DFT results

| crystal | case | theory | remark | result |
|---|---|---|---|---|
| molecule of O2 occupying an interstice of an amorphous InGaZnO4 network quenched at 270 kelvin per picosecond | - | HSE06 | a learned potential made the glass; not checked against measurements, and a related check on crystals missed | std. dev. of the (0/-2) CTL over sites bordering voids 0.20 eV; std. dev. of the (0/-1) CTL over sites bordering voids 0.28 eV; std. dev. of the (-1/-2) CTL over sites bordering voids 0.28 eV |
| OH-terminated amorphous SiO2 (4.1 OH nm⁻²) | band of the rock of CH3 bonded to Si (mixed with the antisymmetric Si-C stretch of CH3 bonded to Si; the 2nd highest in wavenumber of 3 such; 2 modes per cell) at the reacting site after the step O-H* + SiMe3Cl → O-SiMe3* + HCl, 1.5 nm² supercell | rev-vdW-DF2 | not checked against measurements; one small patch, and a learned potential made the glass; the product may have lower forms | integrated IR absorption intensity per cell, polarised along the surface normal 5.8 km/mol |